DFT results

beta′-LiZr2P3O12 / r²SCAN / me* 17.00 mₑ
RhRuMnTa (No. 216) / r²SCAN / shortest Mn–Ru bond length 2.68 Å / shortest Ta–Rh bond length 2.68 Å